DFT results

* surface reaction MoH(ads) + H(ads) → Mo(ads) + H2(ads) on Mo(321): r2SCAN+rVV10//rev-vdW-DF2 (remark: the same calculation in rev-vdW-DF2 missed its lab check; probably too high; no saddle, and the path may rise further) activation energy along the proposed path, from separately adsorbed reactants 1.23 eV